Crystal & Space group & System & Theory & Remark & Result \\
\hline
Ni7GaAs2 & I4/mmm & Al substituting for As, 1 in 10 & MACE-MPA-0 (machine-learned potential) & - & substitution energy 0.23 eV \\
tetragonal Ca₂IrInN & P4/mmm & substitutional Mn on the Ir site (MnIr), 1 in 6 & r2SCAN+rVV10 & - & substitution energy -0.15 eV \\
Co3Al3Si & R-3m & neutral Si interstitial, 28-atom cell & rMS-RPBEl & doubtful & net spin moment of the cell 5.663 μB \\
hexagonal MoIr₆Rh & P6̄m2 & neutral antisite Rh on the Ir sublattice (RhIr) (site 2 of 2), 24-atom cell & PBEsol+DMFT & - & largest lasting moment of a d shell in the paramagnet 0.126 μB; largest instantaneous moment of a d shell 1.763 μB \\
Hf3Zn3N & Fd-3m & La substituting for Hf, 1 in 12 & r2SCAN+SOC & doubtful: it includes the strain energy of another functional's geometry & substitution energy 1.75 eV \\
Mn5Si3-type Y₅Si₃ & - & substitutional Pd on the Y site (PdY) (15-fold site), 1 in 20 & r2SCAN & doubtful: it includes the strain energy of another functional's geometry & substitution energy 1.51 eV \\
BaSrZn2 & P4/mmm & neutral H interstitial, 32-atom cell & PBEsol & - & density of states within about 0.4 eV of the Fermi level 0.700 states/eV per atom \\
orthorhombic TiMo₂TaSe₈ & Pmm2 & - & optB88-vdW & - & density of states within about 0.4 eV of the Fermi level 0.597 states/eV per atom \\
orthorhombic Y₆In₅Ga (010) & Cmmm & 15.6 Å film & HSE06 & - & work function 3.82 eV \\
Ca2AgZn2P3 & P63/mmc & S substituting for P (4-fold site), 1 in 18 & r2SCAN & - & computed gap between filled and empty levels 0.000 eV \\
monoclinic Ta₂W₅ & C2/m & - & HSE06 & - & energy of formation -0.09 eV per atom \\
trigonal Ni₂AgAl₃ & P3m1 & substitutional Co on the Ni site (CoNi) (6-fold site), 1 in 8 & MS-PBEl & doubtful: it includes the strain energy of another functional's geometry & substitution energy 0.37 eV \\